DFT results

crystal; symmetry; case; functional; remark; IP [eV]
rhombohedral CrS2; R3m, #160; isolated sheet, 1 ML; rMGGAC; -; 6.2
rhombohedral InAlO3; R3c, #161; (11-20) surface, 7.7 Å thick layer; r2SCAN+D3(BJ)-ATM; -; 6.8
orthorhombic ScTaO4; Pmn2_1, #31; (100) surface, 5.9 Å thick layer; PBEsol; -; 7.0
Sr5N2S2; C2/m; (100) surface, 11.3 Å film; HSE06; -; 3.6
CdZn3Se2Te2; P3m1; (11-20) surface, 4.2 Å film; HISS; -; 6.6
trigonal Li6NCl3; P-3m1, #164; (11-20) surface, 5.4 Å thick layer; PBEsol; -; 3.2
KAuC2; P4/mmm; (110) surface, 14.9 Å film; HSE06; -; 5.6
monoclinic ordered Ga0.5Al0.5P0.5Sb0.5; Cm, #8; (010) surface, 8.2 Å thick layer; HISS; -; 5.5
ordered In0.875Ga0.125Se; -; isolated sheet; r2SCAN; doubtful; 6.2
half-Heusler NaCdAs; -; (110) surface, 18.4 Å thick layer; HSE06; -; 3.9
monoclinic LiCdInSe3; Cm, #8; (010) surface, 10.5 Å thick layer; PBEsol; -; 5.8
monoclinic ScSbSe2Te; Cm, #8; isolated sheet, 2 layers thick; r2SCAN+rVV10; doubtful; 4.8